Computed values

| compound | symmetry | case | method | remark | result |
|---|---|---|---|---|---|
| aqueous cleavage of the Si-H bond of Si(SiH3)(PH2)(OH)-H (a cluster model of silicon with phosphorus) by HF | - | 3 additional explicit H₂O, etchant at 1 mol L⁻¹, associative reaction path | ωB97M-V/SMD//B3LYP-D4 | this method missed its lab check | ΔG‡(25 °C, largest rise from reactants or any earlier minimum) 67.0 kJ/mol; log10(k_Eyring/s⁻¹) per bond at 25 °C with 1 mol/L etchant 1.1; log_10 of the per-bond second-order Eyring rate constant (M⁻¹ s⁻¹) at 25 °C in the dilute limit 1.1 |
| gaseous MoCpMe2⁺ | - | triplet, cation of: (cyclopentadienyl)dimethylmolybdenum | ωB97X-D3(BJ) | a ground state's spin is unsure | ZPVE 4.213 eV |
| low quartz (silicon dioxide) | - | complex formed by fluorine replacing oxygen and a vacant silicon site, charge -1, C1 symmetry, local vibrational mode: the highest of 2, mainly a stretch of O-O, in a phonon gap | r²SCAN | its lab check passed, but had no case like this | harmonic vibrational frequency 995 1/cm; ¹⁸O-labelled mode wavenumber in the harmonic approximation (label replacing the ¹⁶O of the defect) 976 1/cm; harmonic vibrational frequency with one ¹⁶O atom 1.48 Å from the defect's O replaced by ¹⁸O 971 1/cm |
| C-substituted Si₃Ge (P-4m2, 4.17% of the Si sublattice, dopant concentration 1.5×10²¹ cm⁻³) | - | ordered alloy, periodic array of neutral dopants, site beside 4 Si, at the undoped r2SCAN lattice, site symmetry -42m, no spin-orbit coupling | HSE06 on r2SCAN geometries | not checked against measurements; another form is close in energy, and other methods may prefer it | valence-band shift ΔEv relative to the undoped crystal, aligned at the host cores 0.002 eV; unfolded spectral weight of the valence band maximum 93 %; C character of the VBM 2.6 %; host-core-aligned shift of the conduction band minimum (CBM) with doping -0.049 eV; spectral weight retained by the conduction band edge 98 %; C character at the bottom of the conduction band 0.0 % |
| an isolated pair of neutral I and Hf atoms | - | lowest electronic state found, head-on collision, by centre-of-mass energy | scalar-relativistic r2SCAN | not checked against measurements; lacks spin-orbit coupling, which matters here | r_min at 1 eV 2.049 Å; r_min at 3 eV 1.971 Å; r_min at 10 eV 1.803 Å; r_min at 30 eV 1.572 Å; r_min at 100 eV 1.267 Å |
| pair of neutral As and Ba atoms in vacuum | - | lowest electronic state identified | scalar-relativistic r2SCAN | - | excitation energy from the lowest to the next electron configuration found at 1.3 Å 0.06 eV; excitation energy from the lowest to the next electron configuration found at 1.4 Å 0.28 eV; excitation energy from the lowest to the next electron configuration found at 1.5 Å 0.58 eV; excitation energy from the lowest to the next electron configuration found at 1.6 Å 0.82 eV; excitation energy from the lowest to the next electron configuration found at 2.4 Å 0.67 eV |
| wurtzite AlN with Gd on 16.7% of the cation sites | - | (0001) film at +1% biaxial strain, one quasi-random Al40Gd8N48 cell, uniform polarization reversal through the layered hexagonal structure | DFT-LDA | not checked against measurements | energy barrier for polarization reversal 334.4 meV per formula unit; end-point energy difference of the switching path (final minus initial) at fixed dopant arrangement 5.7 meV per formula unit |
| an O vacancy holding one H in amorphous InGaZnO4 | - | mean over sites | HSE06 (relaxed in HSE06) | a learned potential made the glass; not checked against measurements | ΔEr per H, empty vacancy (charge 0) + H₂(g) → filled vacancy (charge +1), Fermi level at the conduction-band minimum, negative = exothermic -0.47 eV; ΔEr per H, empty vacancy (charge +2) + H₂(g) → filled vacancy (charge +1), Fermi level at the conduction-band minimum, negative = exothermic -0.51 eV |
| reaction Ru(C2H4)Cp(CO)2* → RuCp(CO)2* + C2H4* on Ru(10-11) | - | - | harmonic transition-state theory on RPBE//rev-vdW-DF2 | DFT didn't follow the whole path | log10(k_rev/s⁻¹) at 300 °C, per site at unit coverages 4.1 |
| isolated Mo adatom on Co(0001) with 25% Au in the top layer | - | - | RPBE | functionals disagree on its spin; the added element's arrangement is assumed | d(ad–Co), shortest, most stable site 2.28 Å; adsorption height at the most stable site, measured from the clean surface's topmost atom 1.16 Å; q_Bader at the most stable adsorption site 0.52 e; magnitude of the Hirshfeld atomic spin population N↑ − N↓ of the adatom at the minimum-energy site 1.03 μB |
| pair of neutral Sc and Rb atoms in vacuum | - | lowest electronic state identified | scalar-relativistic r2SCAN | - | excitation energy from the lowest to the next electron configuration found at 0.9 Å 0.06 eV; excitation energy from the lowest to the next electron configuration found at 1 Å 0.05 eV; excitation energy from the lowest to the next electron configuration found at 1.1 Å 0.15 eV; excitation energy from the lowest to the next electron configuration found at 1.2 Å 0.33 eV; excitation energy from the lowest to the next electron configuration found at 1.4 Å 0.23 eV; excitation energy from the lowest to the next electron configuration found at 1.5 Å 0.01 eV |
| bare (101̄0) facet of AlN | - | etch step *NH2 + *NH → *N + NH3(g) (NH3 forming from NH2 and a neighbouring NH; once the site has reacted with 3 HF), A = 0.93 nm² per surface cell | transition-state theory on RPBE//r2SCAN+rVV10 | not checked against measurements; the initial surface may have a lower form; the products lie above the transition state | log10 k for crossing the barrier at 25 °C (k in s⁻¹) -33.5; log10 k for crossing the barrier at 250 °C (k in s⁻¹) -13.3; log10 k for crossing the barrier at 600 °C (k in s⁻¹) -2.5 |
| 2H-tungsten(IV) selenide | P6₃/mmc | complex formed by chlorine replacing selenium and a hydrogen interstitial, 2H polytype, at the measured lattice, charge 0, atom: W with 1 H at 1.62 Å and 5 Se at 2.49 to 2.52 Å, 1.6 Å from the defect | HSE06 ΔSCF on r2SCAN geometries | such values missed their lab check, which had only other elements | W 4f core-level binding energy shift from the defect-free crystal -0.57 eV |
| gas-phase reaction CH3NCHC(CH2)OH → CH3NCHCCH + H2O | - | - | r2SCAN-D4//PBE0-D3(BJ) | the same calculation in ωB97M-V missed its lab check on main-group barriers | Eyring activation enthalpy at 298 K (single step) 336.6 kJ/mol |
| gaseous TiCp(NH2)2⁻ | - | triplet, anion of: diamido(cyclopentadienyl)titanium | B2GP-PLYP-D3(BJ)//ωB97X-D3(BJ) | the singlet is spin-contaminated, so the true gap may differ much | E(singlet) − E(triplet) 0.21 eV |
| Ba/Nb co-substituted Pca2₁ ZrO₂ (Ba on 3.12% of cation sites, Nb on 6.25% of cation sites) | - | 0 GPa, Zr₂₉Nb₂BaO₆₄ quasirandom supercell, single configuration, single domain, 1-axis on the long axis, 3-axis on the polarization vector as defined from cubic fluorite | GGA-PBEsol | not checked against measurements | C11 329 GPa; C22 352 GPa; C33 330 GPa; C23 119 GPa; C13 99 GPa; C12 133 GPa |